With r2SCAN+rVV10, we obtain for the etch step *AlF2 + HF(g) → *AlF2-F + H (on 1 O), where F is shared with Al (HF splitting its H-F bond; once the site has reacted with 2 HF) on bare surface of noncrystalline Al2O3 (at a site with one Al that starts bonded to F at 1.67, F at 1.75, O at 1.87, O at 1.89 and O at 1.94 Å, 1.11 nm² cell) (remark: not checked against measurements; one patch of a glass that a learned potential made; other bonds change too; the product isn't quite the equation's) an energy of reaction (infinitely separated reactants to product) of -0.75 eV.
With RPBE//rev-vdW-DF2, we obtain for the reaction Al(CH3)* → Al* + CH3* on Al-terminated Al3Ti(110) precovered with 10.7 C per nm² (cell cross-section 1.4 nm^2) (remark: this method puts whole depositions too far uphill; the surface itself rearranges; the layer rearranges into a lower form than its reference; the layer has a lower arrangement that the search missed; may include a further rebuilding of the surface) a reaction energy relative to isolated adsorbed species, without coadsorbate interactions of 0.06 eV.
With rev-vdW-DF2, we obtain for the reaction Si3H8* → SiH3SiH2SiH2* + H* on Ni-terminated δ-Ni2Si(100) (axes b < a < c) precovered with 2.9 PF3 per nm² (1.05 nm² cell) (remark: not checked against measurements; the layer rearranges into a higher form than its reference, and a lower one may exist; an adsorbate has partly split; it may split as it lands) a reaction energy relative to isolated adsorbed species, without coadsorbate interactions of -0.31 eV.
With HSE06-D3(BJ)//r2SCAN+rVV10 with a CCSD(T) cluster correction, we obtain for the etch step (*Ge)2(*GeH)GeH + Br(g) → (*Ge)2(*GeH)Ge• + HBr(g) (Br• taking H) on Ge(100)-(2×1), with one H on each dimer atom (1.28 nm² cell) (remark: not checked against measurements; the path is probably at a poor site; without the halogen atom's spin-orbit coupling) a reaction energy from separated reactants to separated products of -0.69 eV and an energy of the adsorbed products relative to the separated reactants of -0.92 eV.
With RPBE//rev-vdW-DF2, we obtain for the reaction PH* → H* + P* on Si-terminated Mo5Si3(110) (remark: not checked against measurements) a reaction energy relative to isolated adsorbed species, without coadsorbate interactions of -0.64 eV.
With rev-vdW-DF2, we obtain for C2H5* → CH3* + CH2* on Al/Ru-terminated RuAl(110) (remark: not checked against measurements) a reaction energy relative to isolated adsorbed species, without coadsorbate interactions of 0.11 eV.
Calculations on the reaction Ni(Me-amd)2* + H* → Ni(Me-amd)* + HMe-amd* on Al-terminated NiAl(100) (HMe-amd: N,N'-dimethylacetamidine, Me-amd: N,N'-dimethylacetamidinate) with r2SCAN+rVV10//rev-vdW-DF2 (remark: this method puts whole depositions too far uphill) yield a reaction energy relative to isolated adsorbed species, without coadsorbate interactions of -0.56 eV.
With r2SCAN+rVV10//rev-vdW-DF2, we obtain for transfer of the cyclic CCHCHCHCH ligand from adsorbed Ru(cyclo[CCHCHCHCH])(C2H5)(CO)2 to the Ru(10-11) surface, giving Ru(C2H5)(CO)2* and cyclo[CCHCHCHCH]* (remark: this method puts whole depositions too far uphill; a ligand is bound by another atom than usual; an adsorbate's ring lies on the surface, and has nearly left its metal) a reaction energy relative to isolated adsorbed species, without coadsorbate interactions of -0.05 eV.
Calculations on the dissociation of adsorbed CH3N(C)CH2CNCH into adsorbed CH3N(C)CH2CNC and H on Co(0001) with rev-vdW-DF2 (remark: not checked against measurements) yield a reaction energy relative to isolated adsorbed species, without coadsorbate interactions of -0.26 eV.
Calculations on c-[CCH2CH2CHCHCH2CHCH]* + O* → c-[CCH2CH2CHCCH2CHCH]* + OH* on Rh(100) with optB88-vdW//rev-vdW-DF2 (remark: not checked against measurements) yield a reaction energy relative to isolated adsorbed species, without coadsorbate interactions of -0.25 eV.
With RPBE//r2SCAN+rVV10, we obtain for the etch step (*Ge)2(*SiCl)GeCl → the surface without it + GeCl2(g) (GeCl2 leaving, with its neighbour's Cl; once the site has reacted with 1 Cl2) on Si0.5Ge0.5(100) p(2×2), clean, with buckled (asymmetric) dimers (supercell cross-section 1.22 nm²) (remark: r2SCAN+rVV10 missed its lab check on desorption; for the first to leave a perfect terrace; one random arrangement of the alloy) a ΔE for the reaction giving separated products of 3.28 eV.
Calculations on CH3CNHCH2(a) → CH3CNHCH(a) + H(a) on CoSi2(110)-Co/Si with optB88-vdW//rev-vdW-DF2 (remark: not checked against measurements) yield a reaction energy relative to isolated adsorbed species, without coadsorbate interactions of 0.25 eV.
With rev-vdW-DF2, we obtain for the reaction SiCl2N(CH3)2* → N(CH3)2* + SiCl2* on Mo/Si-terminated tetragonal MoSi2(110) (remark: not checked against measurements) a reaction energy relative to isolated adsorbed species, without coadsorbate interactions of 0.39 eV.
Calculations on SiF3N(CH3)2* → SiF2N(CH3)2* + F* on the Si/Ti-terminated C54-TiSi2(131) surface (lattice parameters a < b < c) with r2SCAN+rVV10//rev-vdW-DF2 (remark: not checked against measurements) yield a reaction energy relative to isolated adsorbed species, without coadsorbate interactions of -1.50 eV.
Calculations on the dissociation of adsorbed CH3C(CH)O into adsorbed CH3CCH and O on Ir(100) with r2SCAN+rVV10//rev-vdW-DF2 (remark: not checked against measurements) yield a reaction energy relative to isolated adsorbed species, without coadsorbate interactions of -0.31 eV.
Calculations on the reaction CH2CHCH2* → CH2CHCH* + H* on Si-terminated MnP-type RhSi(011) (axes b < a < c) precovered with 6.3 Cl per nm² (1.58 nm² cell) with rev-vdW-DF2 (remark: not checked against measurements) yield a reaction energy relative to isolated adsorbed species, without coadsorbate interactions of -0.18 eV.
With rev-vdW-DF2, we obtain for SiH4* → SiH3* + H* on Mo(321) precovered with 6.3 I/nm² (cell cross-section 1.11 nm^2) (remark: not checked against measurements; an adsorbed state may be short-lived; it may split as it lands) a reaction energy relative to isolated adsorbed species, without coadsorbate interactions of -1.19 eV.
With r2SCAN+rVV10//rev-vdW-DF2, we obtain for the cleavage of CHOH* into HCO* and H* on the Al/Cu-terminated (101) surface of θ-phase CuAl2 (remark: not checked against measurements; the surface itself rearranges) a reaction energy relative to isolated adsorbed species, without coadsorbate interactions of -0.75 eV.
With RPBE//r2SCAN+rVV10, we obtain for the reaction Ga(C2H5)2* → GaC2H5* + H* + C2H4(g) (β-hydride elimination; the group's β H atom goes to a surface Ga atom that is three or more bonds from its site) at two bonded surface atoms (Ga-H and Sb-Ga(C2H5)2) on otherwise clean GaSb(110) (1.58 nm² cell) (remark: not checked against measurements) an overall reaction energy, products separated of 0.82 eV, a ΔE_rxn (adsorbed products, before desorption) of 0.82 eV and a product desorption energy of 0.00 eV.
With r2SCAN+rVV10, we obtain for the reaction O-H* + O-Zr(C5H5)(NMe2)2* → (O)2Zr(C5H5)(NMe2)* + HNMe2 (later ligand exchange; following O-H* + ZrCp(NMe2)3 → O-Zr(C5H5)(NMe2)2* + HNMe2; the grafted Zr is bonded to two O of the surface) on monoclinic HfO2(-111) ALD starting surface with 2.3 terminal hydroxyls and 2.3 bridging hydroxyls (OH) per nm² (periodic surface cell, 1.31 nm²) (remark: not checked against measurements) an overall reaction energy, products separated of 1.45 eV, a reaction energy to separated products at the most favourable site found of 0.97 eV, a ΔE_rxn (adsorbed products, before desorption) of 0.82 eV and a product desorption energy of 0.63 eV.
With RPBE//rev-vdW-DF2, we obtain for the reaction SiH4* + Cl* → SiH3* + HCl* on Si-terminated PtSi(011) (axes b < a < c) precovered with 6.3 Cl per nm² (cell cross-section 1.58 nm^2) (remark: not checked against measurements; the layer rearranges into a higher form than its reference, and a lower one may exist; the surface itself rearranges) a reaction energy relative to isolated adsorbed species, without coadsorbate interactions of -0.17 eV.
Calculations on the reaction Br* + H* → HBr(g) (recombinative desorption) at two neighbouring top atoms (C-Br and C-H) on diamond(111) that is otherwise H-covered (slab area 0.88 nm² per cell) with HSE06-D3(BJ)//r2SCAN+rVV10 (remark: not checked against measurements; a structure isn't fully relaxed) yield an energy of reaction including desorption of the gaseous product of 3.80 eV.
Calculations on the reaction W((CH3)3CN)2(N(CH3)2)2* → W((CH3)3CN)(N(CH3)2)2* + (CH3)3CN* on Si-terminated tetragonal WSi2(112) with optB88-vdW//rev-vdW-DF2 (remark: this method puts whole depositions too far uphill) yield a reaction energy relative to isolated adsorbed species, without coadsorbate interactions of -1.02 eV.
With r2SCAN+rVV10, we obtain for the etch step *InBr + HBr(g) → *InBr-Br + H (on 1 O), where Br is shared with In (HBr splitting its H-Br bond; once the site has reacted with 1 HBr) on pristine bixbyite In2O3(111) (supercell cross-section 1.78 nm²) (remark: not checked against measurements; other bonds change too; the product isn't quite the equation's) an energy of reaction (infinitely separated reactants to product) of -2.33 eV.
With rev-vdW-DF2, we obtain for the reaction AlH2(Me-amd)* → AlH2* + Me-amd* on Al-terminated Ni2Al3(10-11) (Me-amd: N,N'-dimethylacetamidinate) (remark: this method puts whole depositions too far uphill) a reaction energy relative to isolated adsorbed species, without coadsorbate interactions of 0.10 eV.
With RPBE//r2SCAN+rVV10, we obtain for the etch step (*N)2SiF2 + CHF3(g) → (*N)SiF3 + *N(CHF2) (CHF3 breaking the Si-N back bond; once the site has reacted with 1 HF; the site also has a dative bond to *NH2) on β-phase Si3N4 (0001) surface functionalized with fluorine at 6.0 atoms/nm² and NH at 6.0 groups/nm² (supercell cross-section 1.50 nm²) (remark: not checked against measurements; other bonds change too) a reaction energy ΔE at the best site identified (product minus isolated reactants) of 1.43 eV.
Calculations on the reaction Hf(NH3)Br3* → Hf(NH2)Br3* + H* on Hf/N-terminated HfN(100) with RPBE//rev-vdW-DF2 (remark: this method puts whole depositions too far uphill) yield a reaction energy relative to isolated adsorbed species, without coadsorbate interactions of -1.56 eV.
With optB88-vdW//rev-vdW-DF2, we obtain for the reaction Hf(CH3O)(MeCp)2(CH3)* → Hf(cyclo[C(CH2)CHCHCHCH])(CH3O)(MeCp)(CH3)* + H* on Si-terminated HfSi(210) (axes b < c < a) (remark: this method puts whole depositions too far uphill; an adsorbate's ring lies on the surface, and has nearly left its metal) a reaction energy relative to isolated adsorbed species, without coadsorbate interactions of 0.12 eV.
With rev-vdW-DF2, we obtain for c-[CH(O)CHCHCHCHCH]* + O* → c-[CCHCH(O)CHCHCH]* + OH* on W(110) (remark: not checked against measurements) a reaction energy relative to isolated adsorbed species, without coadsorbate interactions of 0.77 eV.
Calculations on the reaction Si-O + NH3 → Si-NH2 + H-O of one molecule with one Si-O bond in amorphous La2Si2O7 (at one 1.71 Å bond picked as typical, with the attacked Si bonded to 4 O, and the leaving O to 2 Si and 1 La at angles of 88° and 127° to the bond) with PBE0-D3(BJ) on r2SCAN+rVV10 geometries (remark: the same calculation in r2SCAN+rVV10 missed its lab check on reaction energies; a learned potential made the glass; other bonds change too; the search is unsure in glasses with a metal; includes a lasting rearrangement of the glass) yield a Δ_rE relative to the infinitely separated molecule and glass, negative if exoergic of 1.35 eV.
Calculations on the dissociation of adsorbed SiHF into adsorbed SiF and H on Pt(111) with RPBE//rev-vdW-DF2 (remark: not checked against measurements) yield a reaction energy relative to isolated adsorbed species, without coadsorbate interactions of -0.77 eV.
With r2SCAN on r2SCAN+rVV10 geometries, we obtain for the reaction Al-O + HCl → Al-Cl + H-O of one molecule with one Al-O bond in Zr2Al2O7 in non-crystalline form (average of 3 typical bonds) (remark: the same calculation in r2SCAN+rVV10 missed its lab check on reaction energies; a learned potential made the glass; the search is unsure in glasses with a metal; many such bonds gave no path; at some sites the attacked bond doesn't fully break; at some sites it includes a lasting rearrangement of the glass) a Δ_rE relative to the infinitely separated molecule and glass, negative if exoergic of 2.15 eV.